DFT-PBEsol gives C₂CaCdO₆ [R3̄, rhombohedral] a bulk modulus of 90 GPa.

PBE+SOC predicts that gray tin (tin) ((001) plane strained biaxially by +1.5%) has a density of states within about 0.2 eV of the Fermi level of 0.077 states/eV per atom.

DFT-PBEsol predicts that AlBP2 [P3m1] (+3% uniaxial strain along [1-100], other dimensions held) has a mean distance to the nearest neighbour of 2.090 Å, a shortest distance from B to its first shell of neighbours of 1.984 Å and a longest distance from B to its first shell of neighbours of 2.166 Å.

DFT-PBEsol gives LaH [P63/mmc] a resistivity from phonons at 300 K (in the basal plane) of 43.65 μΩ cm, a resistivity from phonons at 300 K (along c) of 32.30 μΩ cm and an electrons' mean free path at 300 K of 4.629 nm.